Compound & Case & Functional & Remark & Result \\
\hline
(2×1) Si(001) with Cl termination everywhere else & band of the Si-Cl stretch of Cl bonded to Si (one mode per cell) at the reacting site after the step AsCl3(g) → AsCl2* + Cl* (at the two atoms of one dimer (bare Si and bare Si)), slab model with a cell area of 2.4 nm² & rev-vdW-DF2 & the product may have lower forms & harmonic normal-mode frequency 527 cm⁻¹ \\
the Σ19 (532)[-111] symmetric tilt grain boundary in bcc Mo & - & r2SCAN + Landauer transport & this method missed its lab check; may not be converged & resistance-area product 0.766 fΩ m²; electron reflection coefficient R (mean) 47.8 %; G/A (Landauer) 0.6242 ×10¹⁵ S/m² \\
AlF adsorbed on Al-terminated γ-TiAl(110) & - & RPBE//rev-vdW-DF2 & the same calculation in rev-vdW-DF2 missed its lab check & adsorption energy ΔE$_{ads}$ (exothermic negative) -1.89 eV; formation energy w.r.t. Al(s) + HF(g) + H$_{2}$(g) -1.83 eV \\
an isolated pair of neutral Sc and Ni atoms & lowest electronic state found, head-on collision, by centre-of-mass energy & scalar-relativistic ωB97M-V & not checked against measurements & classical turning point at 1000 eV 0.510 Å; classical turning point at 3000 eV 0.3443 Å \\
AlH(CH3)Cl adsorbed on Al/Ni-terminated NiAl(110) & - & rev-vdW-DF2 & this method missed its lab check & adsorption energy ΔE$_{ads}$ (exothermic negative) -1.94 eV; formation energy w.r.t. Al(s) + CH$_{4}$(g) + HCl(g) + H$_{2}$(g) -1.97 eV \\
InGaZnO$_{4}$ in a low-density amorphous state at 5.53 g/cm³ & In atom (with a share of the trapped electrons; neighbours O at 2.13, 2.25, 2.29 and 2.64 Å; nearest metal In at 2.85 Å; 1.93 Å from the defect) at an O vacancy holding one H (charge -1; as H on metal; the missing O was bonded to 2 In and 1 Ga; nearest metals In at 1.9 Å, Ga at 1.9 Å, In at 2.1 Å, Zn at 3.9 Å and Zn at 3.9 Å) & HSE06 ΔSCF on r2SCAN geometries & not checked against measurements; a learned potential made the glass; metals trap two of the electrons, and in HSE06 such forms are almost never as stable as charge +1; without the cell's charged background, about 0.2 eV higher per unit of positive charge & indium 3d core-level binding energy minus its mean value in the film without defects -0.16 eV \\
gaseous ZrCp & name: (cyclopentadienyl)zirconium & r2SCAN-D4//ωB97X-D3(BJ) & not checked against measurements; a ground state's spin is unsure & VIE 5.49 eV; IP_ad 5.50 eV; vertical electron affinity 0.61 eV; AEA 0.65 eV \\
dried a-SiO$_{2}$ with strained, exposed Si sites and 1.4 free OH/nm² & PH3 adsorbed, 1.45 nm² periodic slab model & transition-state theory on ωB97M-V//r2SCAN+rVV10 & not checked against measurements; one patch of a glass that a learned potential made; the slab has a lower form & Arrhenius activation energy for molecular desorption (250 °C) 0.42 eV; log10 of the rate coefficient for molecular desorption in s⁻¹ at 150 °C 10.5; log10 of the rate coefficient for molecular desorption in s⁻¹ at 250 °C 11.5; log10 of the rate coefficient for molecular desorption in s⁻¹ at 350 °C 12.2; log10 of the rate coefficient for molecular desorption in s⁻¹ at 450 °C 12.6 \\
gas-phase reaction RuCp(allyl)(CO) → Ru(allyl)(CO) + Cp & - & PBE0-D3(BJ) & - & minimum Ru-C distance to the leaving ligand in the reactant 2.209 Å; longest Ru-C bond length to the leaving ligand in the reactant 2.246 Å; Wiberg-Mayer bond order to the leaving group (total) 1.33; QTAIM charge of the leaving ligand in the reactant -0.24 e; electronic dissociation energy to unrelaxed fragments 520 kJ mol⁻¹ \\
C on O's site with added F near the interface of amorphous SiO$_{2}$ on amorphous InGaZnO$_{4}$ (model 2) & at a depth of 4.0 Å in amorphous InGaZnO$_{4}$ from interface 1 & HSE06 & one site in one model & net magnetic moment (spin only) in charge state +1 0.00 Bohr magnetons \\
Zn-Ti co-doped wurtzite AlN with 8.33% Zn and 8.33% Ti on the cation sites & (0001) film, biaxial strain ε = -1%, one quasi-random cation arrangement in an Al$_{40}$Zn$_{4}$Ti$_{4}$N$_{48}$ cell & r2SCAN+rVV10 & - & effective coordination number of nitrogen 3.9; average length of bonds to N 1.891 Å \\
clean Ru(0001) & C atom (bonded to H and 2 C, and to Ru of the surface) of intact adsorbed acetylacetone (enol), areal coverage of 0.99 per square nanometer & r2SCAN ΔSCF on r2SCAN+rVV10 geometries & not checked against measurements & core-level C 1s binding-energy shift (relative to C bonded to H and 2 C in gaseous Hacac, after adding the adsorbate-free surface's work function) -0.67 eV; initial-state part of the C 1s shift (relative to C bonded to H and 2 C in gaseous Hacac, after adding the adsorbate-free surface's work function) 2.14 eV; final-state (screening) part of the C 1s shift (relative to C bonded to H and 2 C in gaseous Hacac, after adding the adsorbate-free surface's work function) -2.81 eV \\
Mo-substitutional Sn in freestanding ML 2H-MoTe$_{2}$ & - & HSE06 & a lower bound, as the guest's own compounds aren't counted; not checked against measurements & E$_{form}$ (neutral, Mo-rich, α-Sn reservoir) 3.33 eV; E$_{form}$ (neutral, Te-rich, α-Sn reservoir) 2.33 eV \\
reaction Al(N(CH3)2)* → Al* + N(CH3)2* on Al-terminated θ-CuAl2(001) & - & harmonic transition-state theory on optB88-vdW//rev-vdW-DF2 & the same calculation in rev-vdW-DF2 missed its lab check on barriers & log10 k$_{fwd}$ (s⁻¹) at 200 °C 7.7; log10 k$_{fwd}$ (s⁻¹) at 300 °C 8.7; log10 k$_{fwd}$ (s⁻¹) at 400 °C 9.4; log10 k$_{b}$ (s⁻¹ per site, unit coverages) at 300 °C 7.8 \\
gas-phase reaction PMe2F → PMe2 + F & - & PBE0-D3(BJ) & - & bond dissociation enthalpy (BDE) at 298 K 482.4 kJ mol⁻¹; ΔS of reaction at T = 298 K and p = 1 bar 139 J/(mol K) \\
rutile germanium oxide & Hf on the Ge site, uncharged defects at 1E20/cm3, mean over crystal directions & PBEsol (partly with r2SCAN force constants) + T-matrix and Boltzmann transport & the same calculation in r2SCAN missed its lab check & κ$_{ph}$ at 300 K for a 20 nm phonon-boundary scattering length 12.0 W/(m K); κ$_{ph}$ at 300 K for a 100 nm phonon-boundary scattering length 19.5 W/(m K); κ$_{ph}$ at 300 K for a 1000 nm phonon-boundary scattering length 27.1 W/(m K) \\
non-crystalline In–Ga–Zn oxide with [In]:[Ga]:[Zn] = 1:1:4 & O atom (bonded to 1 In and 3 Zn; 2.83 Å from the defect) at an O vacancy (charge 0; the missing O was bonded to 1 In and 3 Zn; nearest metals Zn at 1.5 Å, Zn at 1.7 Å, In at 1.9 Å, Zn at 2.5 Å and Zn at 3.6 Å) & LAK on r2SCAN geometries & such values missed their lab check; a learned potential made the glass & oxygen-17 quadrupolar coupling C_Q 0.47 MHz \\
vacancy-compensated In-doped Pca2₁ ZrO$_{2}$, In on 6.25% of cation sites and vacancies on 1.56% of O sites & zero pressure, one Zr$_{30}$In$_{2}$O$_{63}$ SQS & r2SCAN+rVV10 & - & average Bader charge of In 2.00 e; average Bader charge of Zr 2.69 e; average Bader charge of O -1.34 e \\
amorphous HfO$_{2}$ with 6.7 OH groups/nm² & O atom (bonded to C) of intact adsorbed CO, areal coverage of 0.84 per square nanometer & r2SCAN ΔSCF on r2SCAN+rVV10 geometries & not checked against measurements; one small patch, and a learned potential made the glass & O 1s XPS shift due to initial-state effects, relative to C-bound O in CO vapor 0.35 eV \\
BH2N(C(CH3)(NCH(CH3)2))(CH(CH3)2) adsorbed on Co(0001) & - & RPBE//rev-vdW-DF2 & the same calculation in rev-vdW-DF2 missed its lab check & adsorption energy ΔE$_{ads}$ (exothermic negative) 0.12 eV; ΔE$_{form}$ (ref. BH$_{3}$(g), NH$_{3}$(g), CH$_{4}$(g), H$_{2}$(g)) 7.11 eV \\
O at a Σ = 7 (321)[$\bar{1}$11] symmetric tilt boundary in BCC W & A = 0.94 nm² per solute & PBEsol & only its sign in r2SCAN was checked against measurements & change in Griffith work of interfacial separation per solute atom (Rice-Wang, negative if embrittling), solute kept at the site where cleavage finds it -2.31 eV \\
gas-phase reaction PtF → Pt + F & - & a collision-limit estimate on ωB97M(2)//PBE0-D3(BJ) & not checked against measurements; spin-orbit coupling is treated only roughly; a ground state's spin is unsure & upper-bound log10 k(p→∞) at 200 °C, with k in s⁻¹ -18.0; upper-bound log10 k(p→∞) at 300 °C, with k in s⁻¹ -12.2; upper-bound log10 k(p→∞) at 400 °C, with k in s⁻¹ -8.1 \\
free-standing (111) slab of polar orthorhombic (Pca21) Hf$_{0.5}$Zr$_{0.5}$O$_{2}$ with 8 cation layers & polarization along c, alternating Hf and Zr planes, 4 O per 45 Å² cell on each surface replaced by 2 F each & r2SCAN+rVV10 & not checked against measurements & mean bond length of F bound to 2 cations (inside the film) 2.15 Å; mean Bader charge of F bound to 2 cations (inside the film) -0.79 e \\
reaction TeHI(g) + e⁻ → TeH⁺(g) + I(g) + 2e⁻ & - & r2SCAN-D4//ωB97X-D3(BJ) & not checked against measurements & thermodynamic threshold energy at 0 K 10.64 eV \\